| compound | space group | system | method | remark | result |
|---|---|---|---|---|---|
| Ti2NiPd5 | I4/mmm | - | r2SCAN | - | mean atomic volume 14 Å3/atom |
| Fr2NaTlCl6 | Fm-3m | - | PBEsol | - | direction-averaged optical dielectric constant 3.276; long-wavelength refractive index n_∞ averaged over polarisation directions 1.810; n_e − n_o 0.000 |
| ZrNi2Ge3 | I4/mmm | (101) face, 7.7 Å slab | SOGGA | doubtful: it includes the strain energy of another functional's geometry | specific surface energy 1.9 J/m2 |
| Na2MoCl4F2 | C2/m | - | LDA | doubtful: it includes the strain energy of another functional's geometry | alloy formation enthalpy from the P-31m parent compounds Na2MoF6 and Na2MoCl6 -2.842 meV atom⁻¹ |
| CrRu5Al4 | P4/mmm | (101) face, 11.6 Å slab | v2-sregTM | - | magnetization M 0.2 μB per atom |
| triuranium silicide | I4/mcm | (101) face, 4.8 Å slab | HSE06 | - | vacuum work function 3.6 eV |
| Sc3Au2Al2Zn2 | Cm | - | HSE06 | doubtful: it includes the strain energy of another functional's geometry | alloy formation enthalpy from the C2/m parent compounds Sc3Au2Zn4 and Sc3Au2Al4 -10.08 meV atom⁻¹ |
| V3Mo3Al | P-1 | - | r2SCAN | - | mean atomic volume 14 Å3/atom |
| PdPtF8 | Imm2 | - | HSE06 | - | mean atomic volume 13 Å3/atom |
| Ti3Bi | Pm-3n | Si(Bi) defect, 1 out of 8 | PBEsol | - | density of states within about 0.4 eV of the Fermi energy 1.409 states/eV per atom |
| NbCo5PtAl | Amm2 | - | PBEsol | - | mean atomic volume 12 Å3/atom |
| Co4BC | Fdd2 | - | PBEsol | doubtful: the cell and its end members may not have kept one structure | alloy formation enthalpy from the Pnnm parent compounds Co2C and Co2B 29.19 meV atom⁻¹ |
| TiHfTaSe6 | P3m1 | Va(Se)^{0} defect (site 4 of 6), periodic cell with 36 atoms | rev-vdW-DF2 | - | density of states within about 0.4 eV of the Fermi energy 0.322 states/eV per atom |
| TaAu2Cu | P4/mmm | (110) surface, 8.2 Å film | HSE06 | - | vacuum work function 4.6 eV |
| Cu8Sn | I4/mmm | (110) face, 11.0 Å slab | HSE06 | - | vacuum work function 4.4 eV |
| scandium nickel borocarbide | I4/mmm | (100) face, 10.0 Å slab | PBEsol | - | density of states within about 0.2 eV of the Fermi energy 0.509 states/eV per atom |